Calculated properties

When the hexagonal CoRh(11-20) surface in P-6m2, hexagonal (thickness t = 6.5 Å) is calculated with DFT (PBEsol), the net spin moment is 1.30 μB/atom.
We ran r2SCAN meta-GGA on the rhombohedral AlVO3(0001) surface in R-3, rhombohedral (thickness t = 4.5 Å) and found that its net spin moment is 0.40 μB/atom.
When a (101) film of GaMn (thickness ≈ 9 Å, indexed as {111} in the underlying cubic cell, Hg substituted for the outermost Ga) is calculated with DFT (PBE), the net spin moment is 1.55 μB/atom.
When the rhombohedral CoPtO2(11-20) surface in R-3m, rhombohedral (thickness t = 4.2 Å) is calculated with DFT (PBEsol), the net spin moment is 0.32 μB/atom.
When a sheet of monoclinic CrAsSe4 in P2/m, monoclinic (1 ML) is calculated with DFT-LDA, the net spin moment is 0.32 μB/atom.
When orthorhombic NiCo2Fe2 in Imm2, orthorhombic is calculated with DFT (PBEsol), the net spin moment is 1.82 μB/atom.
We ran DFT (PBEsol) on ZrVS4 in Pc and found that its net spin moment is 0.17 μB/atom.
We ran DFT (PBE) on orthorhombic Mn2VTiB2 in Fmm2, orthorhombic and found that its net spin moment is 0.06 μB/atom.
When orthorhombic CrAlZnS4 in Imma, orthorhombic is calculated with HSE06 hybrid DFT, the net spin moment is 0.43 μB/atom.
We ran RPBE on tetragonal Au4Cr in I4/m, tetragonal and found that its net spin moment is 0.81 μB/atom.
When the (0001) surface of Co2Ni in P-3m1 (6.0 Å film) is calculated with vdW-DF2, the net spin moment is 1.33 μB/atom.
When the orthorhombic SnIrO4(100) surface in Cmmm, orthorhombic (thickness t = 13.3 Å) is calculated with DFT (PBE), the net spin moment is 0.08 μB/atom.
We ran DFT (PBEsol) on the (11-20) surface of CoAgCu2 in P-6m2 (5.2 Å film) and found that its net spin moment is 0.41 μB/atom.
When the orthorhombic TaCrO4(100) surface in Cmmm, orthorhombic (thickness t = 13.0 Å) is calculated with DFT (PBE), the net spin moment is 0.48 μB/atom.
When a sheet of monoclinic ZnMnBr4 in P2/m, monoclinic (1 ML) is calculated with HSE06 hybrid DFT, the net spin moment is 0.83 μB/atom.
We ran DFT (PBE) on a (100) film of CoRuSi2 (t ≈ 9 Å, outermost Ru atoms replaced with Pt) and found that its net spin moment is 0.15 μB/atom.